First-principles data

r2SCAN+rVV10 run on unsupported 5-cation-layer (111) slab cleaved from ferroelectric o-Hf0.5Zr0.5O2 (Pca21), polar c axis, alternating Hf and Zr planes, under +1.5% biaxial strain, clean surfaces (remark: not checked against measurements) finished: mean bond length of O bound to 2 cations (at the polarization's positive face) = 2.03 Å, mean Bader charge of O bound to 2 cations (at the polarization's positive face) = -1.29 e, mean bond length of O bound to 3 cations (at the polarization's positive face) = 2.15 Å, mean Bader charge of O bound to 3 cations (at the polarization's positive face) = -1.34 e, mean bond length of O bound to 4 cations (at the polarization's positive face) = 2.19 Å, mean Bader charge of O bound to 4 cations (at the polarization's positive face) = -1.35 e